Computed values

## Y2Zr2O5S2 [I4/mmm]
r2SCAN results
elastic tensor component C11: 238 GPa
elastic tensor component C12: 65.9 GPa
elastic tensor component C13: 104 GPa
elastic tensor component C33: 220 GPa
elastic tensor component C44: 33.4 GPa
elastic tensor component C66: 81.5 GPa